{"formula": "Ta2TiSi2C5", "sg": "P3m1", "case": "P3m1 order with 30% unlike pairs", "xc": "DFT-HSE06", "density of states within about 0.4 eV of the Fermi energy [states/eV per atom]": 0.191}
{"formula": "monoclinic tin(IV) selenide (SnSe₂)", "sg": "P2₁/c, #14", "xc": "r2SCAN+rVV10", "calculated electronic band gap [eV]": 1.71, "observed": "SnSe2 (P-3m1): band gap 1.0 eV"}
{"formula": "cubic titanium monosilicide (TiSi)", "sg": "P2₁3, #198", "xc": "DFT-r2SCAN", "density of states within about 0.2 eV of the Fermi energy [states/eV per atom]": 0.867}
{"formula": "Mo2WPd3AlGe2", "sg": "Pm", "case": "on the lattice of Mo2WCo3AlGe2", "xc": "DFT-PBEsol", "density of states within about 0.2 eV of the Fermi energy [states/eV per atom]": 0.646}